Task: estimate the M06-SX result for KP3 [I4/mcm] (same cell size and shape as RbP3).
Answer: calculated lowest direct bandgap 2.154 eV

Q: What does TM give for ScHf4Ti [Amm2] ((100) in-plane biaxial strain of -2.4%)?
A: The mean density of states in a window of roughly ±0.2 eV centred on E_F is 0.716 states/eV per atom, the strain-induced change in total energy is 16.95 meV atom⁻¹ and the average in-plane normal stress (+ tensile, − compressive) is -5.260 GPa.

Q: What does MS-PBEl give for SrAl3Si [I4mm]?
A: The formation energy per atom is -0.22 eV atom⁻¹.

Task: estimate the HSE06 result for Pb2CaAsBr2Cl [P4/mmm] (remark: doubtful).
Answer: lowest optical-branch frequency at the BZ center (negative for an imaginary mode) -84.98 1/cm